DFT results

compound	space group	system	functional	result
Cu₂SiSe₃	Cc	-	HSE06 hybrid DFT	calculated smallest direct band-gap energy Eg,dir 1.40 eV; bandgap calculated with spin–orbit coupling (SOC) 1.36 eV
La₂ZrO₅	Pnma	-	HSE06 hybrid DFT	calculated smallest direct band-gap energy Eg,dir 5.21 eV
Bi(N3)3	P-1	-	HSE06+D3	calculated smallest direct band-gap energy Eg,dir 3.35 eV; bandgap calculated with spin–orbit coupling (SOC) 2.75 eV; crystallographic density Dx 3.98 g cm⁻³; signed distance to the hull of all other phases (positive above) 682 meV per atom
HfSnO₄	Pmn2₁	no spin	r2SCAN meta-GGA	calculated smallest direct band-gap energy Eg,dir 3.06 eV